Simulation summary

- cubic perovskite TiPbO3: PBE (remark: doubtful) electron effective mass m* 0.70 mₑ
- CdLiH2 (P4/mmm), pressure: 10 GPa: PBEsol DOS within ~0.2 eV of E_F 0.148 states/eV per atom, average v_F 9.885 10⁵ m/s